monoclinic CaSi₂S₅ in #12 by DFT (r2SCAN) -> magnetic moment 0.00 μB per atom
monoclinic TaW₂Co₂NiB₃ in #14 by DFT (r2SCAN) -> bulk modulus 334 GPa